Computed values

InGaZnO4 in a low-density amorphous state at 5.53 g/cm³, Ga atom (bonded to 4 O at 1.82 to 1.88 Å) (the lower in coupling of 2 such), defect-free, melt-quenched sample 1 / r2SCAN (remark: such values missed their lab check; a learned potential made the glass; the sign means little, as η is near 1) / quadrupole coupling C_Q of ⁷¹Ga 12.4 MHz / field-gradient asymmetry η 0.98
a-GaZnO (Ga:Zn = 5:1), Ga atom (bonded to 4 O at 1.80 to 1.92 Å), defect-free, melt-quenched sample 1 / r2SCAN (remark: such values missed their lab check; a learned potential made the glass) / quadrupole coupling C_Q of ⁷¹Ga 16.6 MHz / field-gradient asymmetry η 0.66
amorphous oxide with a metal composition of In:Ga:Zn = 4:2:3, Ga atom (bonded to 5 O at 1.86 to 2.13 Å), defect-free, melt-quenched sample 3 / r2SCAN (remark: such values missed their lab check; a learned potential made the glass) / quadrupole coupling C_Q of ⁷¹Ga 14.2 MHz / field-gradient asymmetry η 0.83
a-GaZnO (Ga:Zn = 2:1), Ga atom (bonded to 4 O; 3.30 Å from the defect) at an O vacancy holding two H (charge 0; as two H on metals; the missing O was bonded to 3 Ga; nearest metals Ga at 1.6 Å, Ga at 2.2 Å, Ga at 3.1 Å, Zn at 3.2 Å and Ga at 3.3 Å) / HSE06 on r²SCAN geometries (remark: such values missed their lab check; a learned potential made the glass) / quadrupole coupling C_Q of ⁷¹Ga -14.0 MHz
amorphous In-Ga-Zn oxide (In:Ga:Zn = 1:1:4), Ga atom (bonded to 4 O at 1.79 to 1.87 Å), defect-free, quenched sample 1 / r2SCAN (remark: such values missed their lab check; a learned potential made the glass) / quadrupole coupling C_Q of ⁷¹Ga -13.5 MHz / field-gradient asymmetry η 0.62
a-InGaO (In:Ga = 1:2), Ga atom (bonded to 5 O at 1.89 to 2.00 Å), defect-free, melt-quenched sample 1 / LAK on r²SCAN geometries (remark: such values missed their lab check; a learned potential made the glass) / quadrupole coupling C_Q of ⁷¹Ga 20.3 MHz
amorphous Ga-Zn oxide (Ga:Zn = 1:1), Ga atom (bonded to 5 O; 3.71 Å from the defect) at interstitial H (charge -1; as a hydroxyl; nearest metals Ga at 2.4 Å, Ga at 2.5 Å, Zn at 2.5 Å, Ga at 2.7 Å and Ga at 2.9 Å) / LAK on r²SCAN geometries (remark: such values missed their lab check; a learned potential made the glass; metals trap two of the electrons, and in HSE06 such forms are almost never as stable as charge +1; includes a lasting rearrangement of the glass) / quadrupole coupling C_Q of ⁷¹Ga 15.3 MHz
a-Ga2O3, Ga atom (bonded to 4 O at 1.82 to 1.87 Å) (the 2nd highest in coupling of 3 such), defect-free, melt-quenched sample 2 / LAK on r²SCAN geometries (remark: such values missed their lab check; a learned potential made the glass) / quadrupole coupling C_Q of ⁷¹Ga -13.3 MHz
amorphous In-Ga oxide (In:Ga = 3:1), Ga atom (bonded to 4 O; 3.86 Å from the defect) at an O vacancy (charge +2; the missing O was bonded to 4 In; nearest metals In at 2.3 Å, In at 2.3 Å, In at 2.5 Å, In at 3.0 Å and In at 3.2 Å) / HSE06 on r²SCAN geometries (remark: such values missed their lab check; a learned potential made the glass; includes a lasting rearrangement of the glass) / quadrupole coupling C_Q of ⁷¹Ga 19.5 MHz
amorphous In-Ga oxide (In:Ga = 1:1), Ga atom (bonded to 4 O at 1.83 to 1.91 Å), defect-free, quenched sample 2 / LAK on r²SCAN geometries (remark: such values missed their lab check; a learned potential made the glass) / quadrupole coupling C_Q of ⁷¹Ga -19.9 MHz
amorphous In-Ga-Zn oxide (In:Ga:Zn = 1:3:2), Ga atom (with a share of the trapped electrons; neighbours O at 1.88, 1.90 and 2.03 Å; nearest metal Zn at 2.47 Å; 1.57 Å from the defect) at an O vacancy holding one H (charge -1; as H on metal; the missing O was bonded to 1 Ga and 3 Zn; nearest metals Ga at 1.6 Å, Zn at 1.6 Å, Ga at 2.0 Å, Ga at 3.2 Å and Ga at 3.3 Å) / LAK on r²SCAN geometries (remark: such values missed their lab check; a learned potential made the glass; it may ionize in a larger cell; metals trap two of the electrons, and in HSE06 such forms are almost never as stable as charge +1; the sign means little, as η is near 1) / quadrupole coupling C_Q of ⁷¹Ga -23.1 MHz / field-gradient asymmetry η 0.86